Computed values

r²SCAN run on AlGeSe in R-3m, neutral vacant Al site finished: total magnetic moment difference (cell with one vacancy minus perfect cell) = 0.00 Bohr magnetons
r²SCAN+rVV10 run on bismuthinite (Bi2S3) in Pnma, neutral S vacancy finished: total magnetic moment difference (cell with one vacancy minus perfect cell) = 0.00 Bohr magnetons
r²SCAN+rVV10 run on NaSb(PO4)2 in C2/m, neutral vacant Sb site finished: total magnetic moment difference (cell with one vacancy minus perfect cell) = 1 Bohr magnetons
r²SCAN+rVV10 run on ordered Mg0.25Hg0.25Cd0.5S in I-42m, neutral vacant Cd site finished: total magnetic moment difference (cell with one vacancy minus perfect cell) = 0.00 Bohr magnetons
r²SCAN run on antiperovskite La3AlN in Pm-3m, neutral N vacancy finished: total magnetic moment difference (cell with one vacancy minus perfect cell) = 0.00 Bohr magnetons
r²SCAN run on NaAuIn2 in Cmcm, neutral Na vacancy finished: total magnetic moment difference (cell with one vacancy minus perfect cell) = 0.00 Bohr magnetons
r²SCAN run on LaRh2Ge2 in I4/mmm, neutral vacant La site finished: total magnetic moment difference (cell with one vacancy minus perfect cell) = 0.00 Bohr magnetons
r²SCAN+rVV10 run on defect chalcopyrite CdIn2Te4 in I-4, neutral Te vacancy finished: total magnetic moment difference (cell with one vacancy minus perfect cell) = 0.00 Bohr magnetons
r²SCAN+U run on NiSnO3 in R-3, neutral Ni vacancy finished: total magnetic moment difference (cell with one vacancy minus perfect cell) = 4 Bohr magnetons
r²SCAN+rVV10 run on Ho3AlC3 in Pmma, neutral Al vacancy (remark: 4f moments left out) finished: total magnetic moment difference (cell with one vacancy minus perfect cell) = 0.00 Bohr magnetons
r²SCAN run on UZr4N5 in I4/m, neutral vacant N site finished: total magnetic moment difference (cell with one vacancy minus perfect cell) = 0.48 Bohr magnetons
r²SCAN run on Hf4AlC2N in P63mc, neutral vacant N site finished: total magnetic moment difference (cell with one vacancy minus perfect cell) = 0.00 Bohr magnetons
r²SCAN run on L10 MnIr, neutral vacant Mn site finished: total magnetic moment difference (cell with one vacancy minus perfect cell) = 4.29 Bohr magnetons
r²SCAN run on La3AlO6 in Cmc21, neutral vacant O site finished: total magnetic moment difference (cell with one vacancy minus perfect cell) = 0.00 Bohr magnetons
r²SCAN+rVV10 run on alpha-AlAsO4, neutral vacant O site finished: total magnetic moment difference (cell with one vacancy minus perfect cell) = 0.00 Bohr magnetons
r²SCAN+rVV10 run on Pm2InTe in Cmcm, neutral In vacancy (remark: 4f moments left out) finished: total magnetic moment difference (cell with one vacancy minus perfect cell) = 0.00 Bohr magnetons
r²SCAN run on Ba4Cu2Sc2O9 in Pmmm, neutral vacant O site finished: total magnetic moment difference (cell with one vacancy minus perfect cell) = -0.03 Bohr magnetons
r²SCAN run on BaPtSn in P213, neutral vacant Ba site finished: total magnetic moment difference (cell with one vacancy minus perfect cell) = 0.00 Bohr magnetons
r²SCAN+rVV10 run on Zr3WN6 in Cmc21, neutral W vacancy finished: total magnetic moment difference (cell with one vacancy minus perfect cell) = 0.00 Bohr magnetons
r²SCAN+U run on tephroite (Mn2SiO4), neutral vacant O site finished: total magnetic moment difference (cell with one vacancy minus perfect cell) = 0.00 Bohr magnetons
r²SCAN run on La2Cu2Ag in Cmmm, neutral vacant Cu site finished: total magnetic moment difference (cell with one vacancy minus perfect cell) = 0.00 Bohr magnetons
r²SCAN run on Gd2Zn6Ge3 in P-62m, neutral vacant Zn site finished: total magnetic moment difference (cell with one vacancy minus perfect cell) = 0.01 Bohr magnetons
r²SCAN run on LaHfN2 in R-3m, neutral vacant N site finished: total magnetic moment difference (cell with one vacancy minus perfect cell) = 0.00 Bohr magnetons
r²SCAN+rVV10 run on ordered CdTe0.75Se0.25 in Pmm2, neutral vacant Te site finished: total magnetic moment difference (cell with one vacancy minus perfect cell) = 0.00 Bohr magnetons
r²SCAN run on Ba3ZnON2 in P4/mmm, neutral vacant N site finished: total magnetic moment difference (cell with one vacancy minus perfect cell) = 0.00 Bohr magnetons
r²SCAN+rVV10 run on Tl4V2O7 in P-3m1, neutral O vacancy finished: total magnetic moment difference (cell with one vacancy minus perfect cell) = 0.00 Bohr magnetons
r²SCAN run on Bi6WO12 in R-3, neutral vacant O site finished: total magnetic moment difference (cell with one vacancy minus perfect cell) = 0.00 Bohr magnetons
r²SCAN+rVV10 run on Y3SnTe2 in C2/c, neutral vacant Te site finished: total magnetic moment difference (cell with one vacancy minus perfect cell) = 0.00 Bohr magnetons
r²SCAN+U run on Ca5DyFeTi5Si6O30 in P1, neutral vacant O site (remark: 4f moments left out) finished: total magnetic moment difference (cell with one vacancy minus perfect cell) = -2 Bohr magnetons
r²SCAN run on monoclinic Nb12WO33, neutral vacant Nb site finished: total magnetic moment difference (cell with one vacancy minus perfect cell) = 1 Bohr magnetons
r²SCAN+rVV10 run on CsAsSe3 in P21, neutral vacant As site finished: total magnetic moment difference (cell with one vacancy minus perfect cell) = 1 Bohr magnetons
r²SCAN+rVV10 run on Ag3SiSe4 in I-42m, neutral Ag vacancy finished: total magnetic moment difference (cell with one vacancy minus perfect cell) = 0.00 Bohr magnetons